Computed values

| Formula | Symmetry | Case | Theory | Remark | r2SCAN dissociative adsorption energy of NH3 (adjacent fragments) [eV] |
|---|---|---|---|---|---|
| (210)-oriented HfCrSi surface | Pnma | - | r²SCAN | on (210), next to Cr and Hf | -1.69 |
| (211)-oriented YNi4P2 surface | P42/mnm | - | r²SCAN | on (211), N next to Ni and Y, H to Ni | -1.62 |
| (11-1)-oriented Au3GaAl2 surface | P21/m | - | r²SCAN | on (11−1), N next to Al, H to Al and Au | -0.40 |
| (210)-oriented TiCuSi surface | Pnma | - | r²SCAN | on (210), N next to Ti, H to Cu, Si and Ti | -0.73 |
| (001)-oriented Er5NiS4 surface | I4/m | - | r²SCAN | on (001), next to Er and Ni | -2.49 |
| (110)-oriented Sc2NbN3 surface | I4/mmm | - | r²SCAN | on (110), N next to Nb, H to N | -0.43 |
| (010)-oriented Tm2V3Ge4 surface | Pnma | - | r²SCAN | on (010), N next to Tm and V, H to Ge, Tm and V | -1.24 |
| (101)-oriented Sr2Zn5Si3 surface | P4mm | - | r²SCAN | on the second side of (101), N next to Sr, H to Si | -0.87 |
| (010)-oriented Ni2Se surface | Cmcm | - | r²SCAN | on (010), next to Se | 2.95 |
| (010)-oriented Dy2SbSe surface | Pmmn | - | r²SCAN | on (010), next to Dy | -0.17 |
| (110)-oriented Li2BaGa3 surface | Cmcm | - | r²SCAN | on the Ba side of (110), N next to Ba and Li, H to Ga and Li | -1.56 |
| (103)-oriented ZrMoMn surface | Imma | - | r²SCAN | on (103), N next to Mn and Zr, H to Mo and Zr | -2.30 |
| (100)-oriented Ca3MgO surface | Pm-3m | - | r²SCAN | on the Ca2O side of (100), N next to Ca, H to O | -0.20 |
| (10-11)-oriented BaCuGa surface | P-6m2 | - | r²SCAN | on the Ga side of (10−11), N next to Ba, H to Ba, Cu and Ga | -1.33 |
| (101)-oriented AgAsS surface | Pnma | - | r²SCAN | on (101), N next to Ag, H to S | -0.07 |
| PbLaO | P4/nmm | (102) surface | r²SCAN | on (102), N next to La, H to O | -0.52 |